According to vdW-DF-cx, a neutral Sr vacancy (V_Sr) in SrTiNi₂Sb₂ (space group R3m) (24-atom cell, from the pure elements) (remark: doubtful: it includes the strain energy of another functional's geometry) has a formation energy of 2.98 eV.
At the r2SCAN+rVV10 level, neutral antisite As on the Ga sublattice (As_Ga) (site 3 of 3) in Ga₅AlAs₆ (space group R3) (48-atom cell, from the pure elements) (remark: doubtful: it includes the strain energy of another functional's geometry) shows a formation energy of 2.14 eV.
At the MACE-MPA-0 (machine-learned potential) level, a neutral As vacancy (V_As) in zinc-blende GaAs (space group F4̄3m) (32-atom cell, Ga-rich) shows a formation energy of 1.86 eV.
At the PBE+D3(BJ) level, a neutral W vacancy in 2H-WSe2 (space group P63/mmc) (24-atom cell, Se-rich) shows a formation energy of 3.17 eV.
At the SevenNet-0 (machine-learned potential) level, a neutral Sn vacancy (site 1 of 2) in Sn2GeSiO8 (space group Cmm2) (24-atom cell, from the pure elements) shows a formation energy of 10.21 eV.
At the DFT (LDA) level, a neutral Hf vacancy (V_Hf) in Hf₂ZrS₆ (space group P3̄m1) (36-atom cell, from the pure elements) (remark: doubtful: it includes the strain energy of another functional's geometry) shows a formation energy of 9.20 eV.
At the DFT-PBE level, a neutral Al vacancy (site 3 of 5) in Ti2NbAl5 (space group Pmm2) (under -3% of biaxial strain in the (100) plane ({100} on the underlying tetragonal axes), 32-atom cell, from the pure elements) shows a formation energy of 1.59 eV.
At the MACE-MPA-0+D3(BJ) (machine-learned potential) level, a neutral Al vacancy in ScAlO3 (space group R3c) (40-atom cell, from the pure elements) shows a formation energy of 12.23 eV.